Calculated properties

According to HISS, interstitial hydrogen near the interface between SiO$_{2}$ and Si(110) (7.5 Å into Si from interface 2, 2 Si bonds at q = +1, 1 Si bonds at q = -1) (remark: one site in one model; the same calculation in HSE06 missed its lab check) has an E$_{t}$ − E$_{v}$ (+1/-1), Si of 1.06 eV.
At the HSE level, Si$_{4}$O$_{5}$N$_{2}$/Si(001) interface with a nearby oxygen vacancy (a-Si$_{4}$O$_{5}$N$_{2}$ side, 2.8 Å from interface 1, site with 2 Si nearest neighbors) (remark: one site in one model; one charge is only metastable; this method missed its lab check) shows an E$_{t}$ − E$_{v}$ (+2/+1), Si of -0.28 eV, a CTL (+2/+1) depth below the Si CBM of 1.41 eV, an ε(+2/+1) − E$_{VBM}$, a-Si$_{4}$O$_{5}$N$_{2}$ of 2.12 eV and a trap depth below the conduction band of amorphous Si$_{4}$O$_{5}$N$_{2}$, +2/+1 transition of 3.88 eV.
At the r²SCAN level, the N_Si–H complex near the Si(001)/Al$_{2}$O$_{3}$ interface (3.5 Å deep in Si, interface 1, top Al$_{2}$O$_{3}$/Si(001) interface) (remark: one site in one model; one charge is only metastable; the passivant doesn't stay bonded at the defect; the same calculation in HSE06 missed its lab check) shows an E$_{t}$ − E$_{v}$ (+1/0), Si of -0.58 eV, an E$_{t}$ − E$_{v}$ (0/-1), Si of 1.22 eV and an E$_{t}$ − E$_{v}$ (0/-2), Si of 1.05 eV.
According to r²SCAN, the oxygen vacancy with added hydrogen near the interface between HfO$_{2}$ and (001) silicon (0.3 Å into the amorphous HfO2 from interface 1, the upper (001) face of Si against HfO2) (remark: one site in one model; one charge is only metastable; the passivant doesn't stay bonded at the defect; its depth differs with its charge; the same calculation in HSE06 missed its lab check) has an E$_{t}$ − E$_{v}$ (+1/0), Si of 1.31 eV and an E$_{t}$ − E$_{v}$ (+1/-1), Si of 0.85 eV.
According to HISS, a Si dangling bond (Si_2O≡Si•) near the interface of the HfO$_{2}$/SiO$_{2}$ stack with Si(001) (model 2) (0.6 Å deep in Si, interface 1, top SiO$_{2}$/Si(001) interface) (remark: one site in one model; the same calculation in HSE06 failed its lab check) has an E$_{t}$ − E$_{v}$ (+1/0), Si of 0.36 eV.
According to HSE, interstitial H near the interface of Si3N4 on Si(001) (0.5 Å into the Si from interface 1, bonded to 1 N at charge +1, bonded to 2 Si at charge -1) (remark: one site in one model; one charge is only metastable; the H stays a proton, with its electrons on the stack's own atoms; this method missed its lab check) has an E$_{t}$ − E$_{v}$ (+1/0), Si of 1.67 eV, a CTL (+1/0) depth below the Si CBM of -0.54 eV, an ε(+1/0) − E$_{VBM}$, a-Si$_{3}$N$_{4}$ of 3.18 eV and a trap depth below the conduction band of amorphous Si$_{3}$N$_{4}$, +1/0 transition of 1.26 eV.